crystal, space group, case, method, remark, CBM effective mass [m_0]
La4SeSO12, C2, -, PBEsol, -, 1.18
Cd₄TeSe₂S, No. 111, -, r2SCAN, -, 0.10
Al₂TeSe, No. 187, -, PBE+D3(BJ), -, 0.45
K₄SnI₆, No. 55, -, PBE, -, 0.88
Hf₃SnSi₂Ge₂O₁₆, No. 25, -, PBEsol, -, 0.40
2H-WTe₂, -, -, r²SCAN+rVV10, -, 0.43
TiSiO₄, No. 31, -, PBE, -, 1.20
CdZn₄S₅, No. 160, -, r2SCAN, -, 0.20
SiGe₃N₄O₂, No. 1, -, WC, -, 0.38
In2Ga2AlP5, R3m, -, LDA, -, 0.08
Hf₂SnSiO₈, No. 2, -, PBE, -, 0.52
BiSbSeTe₂, No. 6, -, r²SCAN+D3(BJ), -, 0.17
LaY₅Nb₂O₁₄, No. 12, -, PBE, doubtful, 1.70
InGaS₂, No. 164, "2D sheet, number of layers: 3", r²SCAN+rVV10, -, 0.21
Sb₄SeS₃I₄, No. 6, -, PBE+D3, -, 0.37
TiPt₂S₂Se₄, No. 8, -, r²SCAN+D3(BJ), -, 0.97
Rb₂SeBr₃Cl₃, No. 166, -, PBE+D3(BJ), doubtful, 0.47
CsK3SeS5, Cm, -, PBEsol, -, 0.61
BAl₃N₄, No. 8, -, PBE, -, 0.38
Zn₅S₄Te, No. 119, -, PBEsol, -, 0.15
BiInSe₃, No. 160, -, GLLB-SC, doubtful, 0.26
Na3Cl2Br, P-6m2, -, PBEsol+D3, -, 0.37
Rb2SnBr4Cl2, I4/mmm, -, PBEsol, -, 0.36
Al₃GaTeSeS₂, No. 1, -, PBEsol, doubtful, 0.43